DFT results

[transition-state theory on rev-vdW-DF2//r2SCAN+rVV10] bare TiN(100), reaction [C7H8N]* + Ru(EtCp)2 → EtCp* + [C7H8N]Ru(EtCp) (Ru(EtCp)2 = bis(ethylcyclopentadienyl)ruthenium) at a full inhibitor layer of p-toluidine (bound by toluidine → C7H8N* + ½ H2; 5.6 per nm²), less one molecule per cell,, 1.78 nm² cell, gas at 10 Pa (remark: not checked against measurements; a surface atom is drawn up, over an unknown barrier; an inhibitor lifts off the surface, over an unknown barrier; from a constrained structure, not a true saddle; its electronic state is in doubt; the final products' energy is unknown; with estimated vibrations): log10 of the site-normalised net rate (s⁻¹) at 150 °C, parallel reactions not considered = -78.7, log10 of the site-normalised net rate (s⁻¹) at 250 °C, parallel reactions not considered = -63.8, log10 of the site-normalised net rate (s⁻¹) at 350 °C, parallel reactions not considered = -53.7
[transition-state theory on r2SCAN+rVV10] methylated amorphous SiO2 with 2.8 × 10¹⁴ Si-CH3/cm² and 1.4 × 10¹⁴ OH/cm² (SiOCH model), reaction O-H* + Ir(MeCp)(chd) → O-Ir(chd)* + MeCpH (Ir(MeCp)(chd) = (1,3-cyclohexadiene)(methylcyclopentadienyl)iridium) at a full inhibitor layer of (dimethylamino)trimethylsilane (bound by SiMe3(NMe2) + H* → SiC3H9* + C2H7N; 0.7 per nm²), 1.45 nm² cell, gas at 10 Pa (remark: not checked against measurements; one patch of a glass that a learned potential made; the slab may have a lower form; with estimated vibrations): log10 of the site-normalised net rate (s⁻¹) at 150 °C, parallel reactions not considered = -16.8, log10 of the site-normalised net rate (s⁻¹) at 250 °C, parallel reactions not considered = -12.9, log10 of the site-normalised net rate (s⁻¹) at 350 °C, parallel reactions not considered = -10.7
[transition-state theory on r2SCAN+rVV10] a-HfO2 with a surface OH coverage of 6.7 per nm², reaction O-H* + ZnEt2 → O-ZnEt* + C2H6 (ZnEt2 = diethylzinc) at a full inhibitor layer of (dimethylamino)trimethylsilane (bound by SiMe3(NMe2) + H* → SiC3H9* + C2H7N; 2.5 per nm²), less one molecule per cell,, 1.19 nm² cell, gas at 10 Pa (remark: not checked against measurements; one patch of a glass that a learned potential made; with estimated vibrations): log10 of the site-normalised net rate (s⁻¹) at 150 °C, parallel reactions not considered = 4.4, log10 of the site-normalised net rate (s⁻¹) at 250 °C, parallel reactions not considered = 4.3, log10 of the site-normalised net rate (s⁻¹) at 350 °C, parallel reactions not considered = 4.2
[transition-state theory on optB88-vdW//r2SCAN+rVV10] Ru (0001), bare, reaction Ru(EtCp)2 → C14H17Ru* + H* (by C-H scission; Ru(EtCp)2 = bis(ethylcyclopentadienyl)ruthenium) at a full inhibitor layer of (tert-butyl)(dimethylamino)dimethylsilane (bound by SiMe2(tBu)(NMe2) → SiC8H20N* + ½ H2; 1.9 per nm²), less one molecule per cell,, 1.57 nm² cell, gas at 10 Pa (remark: not checked against measurements; an unconfirmed saddle; assumes that the H is carried off; the inhibitors move aside, over an unknown barrier; with estimated vibrations): log10 of the site-normalised net rate (s⁻¹) at 150 °C, parallel reactions not considered = 4.2, log10 of the site-normalised net rate (s⁻¹) at 250 °C, parallel reactions not considered = 4.1, log10 of the site-normalised net rate (s⁻¹) at 350 °C, parallel reactions not considered = 4.1
[transition-state theory on optB88-vdW//r2SCAN+rVV10] Cu (111), bare, reaction [C2H3O2]* + Ru(chd)(CO)3 → [C2H3O2]Ru(chd)(CO)2* + CO (Ru(chd)(CO)3 = tricarbonyl(1,3-cyclohexadiene)ruthenium) at a full inhibitor layer of acetic acid (bound by AcOH → C2H3O2* + ½ H2; 6.7 per nm²), less one molecule per cell,, 1.48 nm² cell, gas at 10 Pa (remark: not checked against measurements; an unconfirmed saddle; with estimated vibrations): log10 of the site-normalised net rate (s⁻¹) at 150 °C, parallel reactions not considered = -16.5, log10 of the site-normalised net rate (s⁻¹) at 250 °C, parallel reactions not considered = -13.7, log10 of the site-normalised net rate (s⁻¹) at 350 °C, parallel reactions not considered = -11.7
[transition-state theory on optB88-vdW//r2SCAN+rVV10] W (110), bare, reaction MoCp2H2 → MoH(C5H5)2* + H* (MoCp2H2 = bis(cyclopentadienyl)dihydridomolybdenum) at a full inhibitor layer of butanethiol (bound by BuSH → C4H9S* + ½ H2; 6.1 per nm²), 1.48 nm² cell, gas at 10 Pa (remark: not checked against measurements; from a constrained structure, not a true saddle; other bonds change too; the final products' energy is unknown; the inhibitors move aside, over an unknown barrier; with estimated vibrations): log10 of the site-normalised net rate (s⁻¹) at 150 °C, parallel reactions not considered = -88.0, log10 of the site-normalised net rate (s⁻¹) at 250 °C, parallel reactions not considered = -71.4, log10 of the site-normalised net rate (s⁻¹) at 350 °C, parallel reactions not considered = -60.0